formula & case & theory & remark & E − 0.5 E(perovskite SrTiO$_3$) − 0.5 E(perovskite BaZrO$_3$) [meV per formula unit] \\
\hline
coherent, periodic (111) multilayer of perovskite-phase SrTiO$_3$ and BaZrO$_3$ & 2:2 cation layers per repeat, no external stress & HSE06 on r2SCAN+rVV10 geometries & not checked against measurements & 162.9 \\